DFT (PBEsol) gives cubic perovskite BaRuO3 a spin polarization ratio near the Fermi energy of 3.43 %, a GH of 90.87 GPa, an isotropic Young's modulus in the Voigt–Reuss–Hill (VRH) scheme of 232.0 GPa, an elastic tensor component C11 of 293.8 GPa, an elastic tensor component C12 of 112.5 GPa and an elastic tensor component C44 of 91.03 GPa.